{"compound": "alpha-germanium", "system": "(Sn_Ge + Sb_Ge) complex", "method": "r²SCAN", "relative energy of the most stable configuration found at 4.01 Å separation (q = +1, closest pair set to zero) [eV]": 0.01, "relative energy of the most stable configuration found at 4.71 Å separation (q = +1, closest pair set to zero) [eV]": -0.01, "relative energy of the most stable configuration found at 5.68 Å separation (q = +1, closest pair set to zero) [eV]": 0.00}
{"compound": "monoclinic Cu₂CdGeSe₂S₂", "space_group": "C2, no. 5", "system": "point defect In_Cd", "method": "DD-RSH-CAM", "(+1/0) defect level above the top of the valence band [eV]": 1.62, "(+1/0) defect level below the bottom of the conduction band [eV]": 0.01}
{"compound": "alpha-manganese tetrafluoride", "system": "paired F-on-Mn and Mn-on-F antisites, charge: 0", "method": "r²SCAN+U", "remark": "ends as another defect, in which an exchanged atom lies far from the site that it was given", "ΔE for site exchange of a nearby atom pair [eV]": 5.72}
{"compound": "epsilon-Fe2N-type ditungsten carbide", "system": "dilute Ga impurity", "method": "r²SCAN", "remark": "it replaces W; with a chemical potential of 0.0 eV for the replaced atom", "enthalpy of solution from the pure element [eV]": 1.63}